DFT results

According to DFT-r2SCAN, silver magnesium gallium oxide (AgMg$_2$GaO$_4$) in I$\bar{4}$2m has a lowest Γ-point phonon frequency excluding acoustic modes (imaginary reported as negative) of 88.45 1/cm. At the r2SCAN+D3(BJ) level, Ti3S3Se2Te in R3 (+2.4% uniaxial strain along [0001]) shows a mean lateral strain ε$_{lat}$ of -0.131 %. According to DFT-HSE06, Ba3SnO in Pm-3m (on the lattice of Sr3SnO) has an electronic density of states near the Fermi level (within about 0.2 eV) of 0.050 states/eV per atom. According to DFT-PBEsol, Be6Te5O in P31m has a polycrystalline longitudinal elastic wave velocity v$_l$ of 5.045 km/s, a speed of sound (shear waves, polycrystal) of 2.963 km/s and a Debye temperature from elastic constants of 368.0 K.